{"compound": "RaPdO3", "space_group": "No. 186", "system": "neutral Va_Ra defect, pure-element reservoirs, 30-atom supercell", "method": "r2SCAN", "formation enthalpy [eV]": 9.0}
{"compound": "ordered Cd0.75Zn0.25O", "space_group": "No. 65", "system": "neutral Zn_Cd defect (site 1 of 2), pure-element reservoirs, 32-atom supercell", "method": "LDA", "remark": "doubtful: it includes the strain energy of another functional's geometry", "formation enthalpy [eV]": -0.3}
{"compound": "half-Heusler ZrRuSb", "system": "(110) surface plane, 11.1 Å thick film", "method": "HSE06", "calculated bandgap [eV]": 0.0}
{"compound": "CuAl7", "space_group": "P4/mmm", "system": "Ag substituting for Cu, 1 in 8", "method": "r2SCAN+rVV10", "density of electronic states g(E) within roughly 0.4 eV on either side of the Fermi level [states/eV per atom]": 0.341}
{"compound": "Ti2TaMn", "space_group": "No. 123", "system": "(110) surface plane, 12.6 Å thick film", "method": "HSE06", "remark": "doubtful: it includes the strain energy of another functional's geometry", "surface energy [J m⁻²]": 2.5}
{"compound": "Y3Sc7", "space_group": "C2/m", "system": "(010) surface, 7.0 Å film", "method": "r2SCAN+rVV10", "density of electronic states g(E) within roughly 0.2 eV on either side of the Fermi level [states/eV per atom]": 2.201}
{"compound": "ordered Co2FeSi0.25Ge0.75", "space_group": "No. 221", "method": "r2SCAN", "formation energy [eV/atom]": -0.2}
{"compound": "Mg6MnFeO8", "space_group": "No. 123", "system": "S_O defect (next to 6 Mg), sublattice concentration 1/16", "method": "HISS", "total spin moment per cell [μB]": 2, "largest atomic spin magnetic moment [μB]": 4.430}
{"compound": "rock-salt ScSe", "space_group": "Fm-3m", "system": "Li substituting for Sc, 1 in 16", "method": "r2SCAN", "density of electronic states g(E) within roughly 0.4 eV on either side of the Fermi level [states/eV per atom]": 0.566}
{"compound": "ordered AlAs0.5Sb0.5", "space_group": "No. 156", "system": "(11-20) surface plane, 8.3 Å thick film", "method": "HSE06", "calculated bandgap [eV]": 1.9}
{"compound": "ordered In1.5Ga1.5S4", "space_group": "No. 44", "system": "neutral Va_In defect (6-fold site), 28-atom supercell", "method": "HSE06", "density of electronic states g(E) within roughly 0.4 eV on either side of the Fermi level [states/eV per atom]": 0.098}
{"compound": "hawleyite (cadmium(II) sulfide)", "system": "Na_Cd defect, sublattice concentration 1/16", "method": "r2SCAN", "calculated maximum gap around the Fermi energy [eV]": 1.689, "calculated energy gap between occupied and unoccupied states [eV]": 0.000, "experiment": "undoped CdS (sphalerite, F-43m): band gap = 2.4 eV"}
{"compound": "Hg3S2Se", "space_group": "No. 9", "system": "(010) surface plane, 12.7 Å thick film", "method": "r2SCAN", "CBM depth below vacuum [eV]": 5.0}
{"compound": "HfZr2S6", "space_group": "No. 162", "system": "isolated sheet, 3-layer stack", "method": "HSE06+D3", "CBM depth below vacuum [eV]": 5.1}
{"compound": "ZnIn5Te8", "space_group": "No. 5", "system": "neutral Va_Te defect (site 4 of 4), pure-element reservoirs, 28-atom supercell", "method": "BEEF-vdW", "remark": "doubtful: it includes the strain energy of another functional's geometry", "formation enthalpy [eV]": 0.2}
{"compound": "VMnAl2", "space_group": "No. 123", "system": "neutral Mn_V defect, 32-atom supercell", "method": "PBEsol+DMFT", "largest screened d-shell local moment in the paramagnetic phase [μB]": 2.703, "largest instantaneous d-shell magnetic moment [μB]": 3.059}
{"compound": "Sc3Ru2Ga", "space_group": "P4/mmm", "method": "LDA", "density of electronic states g(E) within roughly 0.4 eV on either side of the Fermi level [states/eV per atom]": 0.512}
{"compound": "Ca2SnTe3", "space_group": "P-3m1", "system": "(10-10) surface, 11.6 Å film", "method": "HSE06", "average nearest-neighbor distance [Å]": 2.997, "distance between the top and bottom atomic planes of the slab [Å]": 10.56, "minimum distance between any two atoms [Å]": 2.881}
{"compound": "CaPdAuAl2", "space_group": "No. 42", "method": "HSE12s+SOC", "calculated bandgap [eV]": 0.0}
{"compound": "In3Al2As5", "space_group": "C2/m", "system": "neutral In vacancy (site 2 of 2), 30-atom cell", "method": "r2SCAN", "mean outward relaxation of the nearest neighbours around the defect [Å]": 0.075, "maximum change in position of a host atom [Å]": 0.104}
{"compound": "Hf4TiCrC4", "space_group": "No. 12", "system": "neutral N_i defect, 30-atom supercell", "method": "r2SCAN", "density of electronic states g(E) within roughly 0.4 eV on either side of the Fermi level [states/eV per atom]": 0.438}
{"compound": "BiSeBr", "space_group": "P63mc", "system": "sheet, 2 layers", "method": "PBEsol+D3", "remark": "doubtful", "CBM depth below vacuum [eV]": 5.3}
{"compound": "Nb7Rh6", "space_group": "No. 166", "system": "(10-11) surface plane, 13.3 Å thick film", "method": "PBEsol", "surface energy [J m⁻²]": 2.8}
{"compound": "Sc2Ag3Ga2", "space_group": "No. 65", "system": "(110) surface plane, 12.0 Å thick film", "method": "r2SCAN", "calculated bandgap [eV]": 0.0}
{"compound": "LaRhGe", "space_group": "C2/m", "system": "(001) surface, 15.6 Å film", "method": "HSE06", "remark": "doubtful: it includes the strain energy of another functional's geometry", "surface energy [J m⁻²]": 0.8}
{"compound": "ordered In0.6Al0.4Sb0.2As0.8", "space_group": "No. 8", "method": "MACE-MPA-0+D3(BJ) (machine-learned potential)", "polycrystalline shear wave velocity [km/s]": 2.158, "θ_D from the mean sound velocity [K]": 240.1}
{"compound": "NbCr2Se6", "system": "sheet", "method": "HSE06", "remark": "doubtful: this k-mesh is coarse for a metal", "work function [eV]": 5.9}
{"compound": "Zr2AuZn", "space_group": "No. 139", "system": "In_Zn defect, sublattice concentration 1/8", "method": "PBEsol", "density of electronic states g(E) within roughly 0.4 eV on either side of the Fermi level [states/eV per atom]": 0.913}
{"compound": "ZrNiSi", "space_group": "No. 62", "system": "neutral P_i defect, 24-atom supercell", "method": "AM05", "density of electronic states g(E) within roughly 0.4 eV on either side of the Fermi level [states/eV per atom]": 0.500}
{"compound": "Ba2CaTaO6", "space_group": "No. 12", "system": "(010) surface plane, 11.9 Å thick film", "method": "HSE06", "calculated bandgap [eV]": 0.0}
{"compound": "Cu2GeSeTe2", "space_group": "No. 44", "method": "PBEsol", "formation energy [eV/atom]": -0.1}
{"compound": "Fe2Pt", "space_group": "I41/amd", "method": "EV93", "density of electronic states g(E) within roughly 0.4 eV on either side of the Fermi level [states/eV per atom]": 0.877, "spin polarization near the Fermi level [%]": -55.41, "largest atomic spin magnetic moment [μB]": 2.834}